Simulation summary

Rb4BeAsP (R3m) / DFT-r2SCAN / mean electron mass 0.30 m_e
Au1 Cu1 In1 Zr1 (F-43m) / TPSS (remark: doubtful) / mean Fermi velocity 6.209 10⁵ m/s